Calculated properties

Q: What does GFN1-xTB (tight binding) give for AsGa4NP2 in Pmm2, orthorhombic?
A: The V/N is 20.2 Å3/atom.

Task: estimate the DFT-PBEsol result for Zn2Cd2S2SeTe in Amm2.
Answer: formation enthalpy -0.56 eV per atom

Task: estimate the DFT (LDA) result for a 2D slab of As5P.
Answer: min. optical phonon freq. at Γ (imag. as negative) -66.76 cm⁻¹

Task: estimate the DFT (LDA) result for Al3Rh in P63/mmc, hexagonal.
Answer: min. optical phonon freq. at Γ (imag. as negative) 88.44 cm⁻¹

Task: estimate the DFT (r2SCAN) result for HoIr3Cu2 in P6/mmm (on the lattice of HoCo3Cu2).
Answer: DOS within ~0.2 eV of E_F 1.439 states/eV per atom, spin polarisation in the vicinity of the Fermi level -41.26 % and highest spin moment of any atom 3.683 μB

Q: What does DFT (r2SCAN) give for ordered Hg2SnS1.5Te1.5 in P3m1, trigonal?
A: The formation enthalpy is -0.12 eV per atom.

Q: What does DFT (r2SCAN) give for Au8MgZn2 in C2/m, monoclinic?
A: The DOS within ~0.4 eV of E_F is 0.238 states/eV per atom, the isotropic shear modulus μ (Hill approximation) is 30.44 GPa, the Young's modulus (Voigt–Reuss–Hill average) is 84.70 GPa, the Hill-averaged Poisson ratio is 0.391, the longitudinal wave speed c_L in a polycrystal is 3.312 km/s and the v_t (polycrystal) is 1.401 km/s.

Q: What does PET-OMat-S (machine-learned potential) give for CaCo3NbTa in I4/mmm, tetragonal?
A: The isotropic shear modulus μ (Hill approximation) is 44.76 GPa, the Young's modulus (Voigt–Reuss–Hill average) is 118.6 GPa, the C11 is 206.4 GPa, the C12 is 70.39 GPa, the C13 is 72.59 GPa and the C33 is 174.2 GPa.